Computed values

ordered In0.5Ga0.5Sb (space group I-42d, tetragonal) / HSE06 with spin–orbit coupling / intrinsic thermopower at 300 K with a scattering rate proportional to the density of states -628 uV/K / intrinsic thermopower at 600 K with a scattering rate proportional to the density of states -297 uV/K / intrinsic thermopower at 900 K with a scattering rate proportional to the density of states -198 uV/K
Ag2BiO3 (space group Pnn2) / HSE06 with spin–orbit coupling / intrinsic thermopower at 900 K with a scattering rate proportional to the density of states 758 uV/K
Janus SnSeS (space group P3m1, trigonal) / r²SCAN with spin–orbit coupling (remark: The undoped crystal's own electrons and holes change the coefficient by 10 μV/K or more up to 10¹⁸ per cm³ at 900 K, and the second set's often at heavier doping and lower temperature too. Those values hang on the gap, and on giving electrons and holes the same relaxation time. r2SCAN usually makes a gap too narrow. HSE06 gives these bands a gap of 1.48 eV) / intrinsic thermopower at 600 K with a scattering rate proportional to the density of states -708 uV/K / intrinsic thermopower at 900 K with a scattering rate proportional to the density of states -571 uV/K
RhAsS4 (space group C2/m, monoclinic) / HSE06 with spin–orbit coupling / intrinsic thermopower at 900 K with a scattering rate proportional to the density of states -326 uV/K
SrLaAsTe (space group R3m, rhombohedral) / r²SCAN with spin–orbit coupling (remark: The undoped crystal's own electrons and holes change the coefficient by 10 μV/K or more up to 10¹⁸ per cm³ at 900 K, and the second set's often at heavier doping and lower temperature too. Those values hang on the gap, and on giving electrons and holes the same relaxation time. r2SCAN usually makes a gap too narrow. HSE06 gives these bands a gap of 1.12 eV) / intrinsic thermopower at 600 K with a scattering rate proportional to the density of states 64 uV/K / intrinsic thermopower at 900 K with a scattering rate proportional to the density of states -82 uV/K
Y6Ge3S14 (space group P3, trigonal) / r²SCAN with spin–orbit coupling (remark: The undoped crystal's own electrons and holes change the coefficient by 10 μV/K or more up to 10¹⁸ per cm³ at 900 K, and the second set's often at heavier doping and lower temperature too. Those values hang on the gap, and on giving electrons and holes the same relaxation time. r2SCAN usually makes a gap too narrow. HSE06 gives these bands a gap of 1.98 eV; The holes are so heavy that they may hop rather than move in bands, which the calculation assumes) / intrinsic thermopower at 900 K with a scattering rate proportional to the density of states -743 uV/K
titanium trisulfide (TiS3) (space group Cmcm, orthorhombic) / HSE06 with spin–orbit coupling / intrinsic thermopower at 600 K with a scattering rate proportional to the density of states 283 uV/K / intrinsic thermopower at 900 K with a scattering rate proportional to the density of states 171 uV/K
SrY2S4 (space group Cmcm, orthorhombic) / r²SCAN with spin–orbit coupling / intrinsic thermopower at 900 K with a scattering rate proportional to the density of states -903 uV/K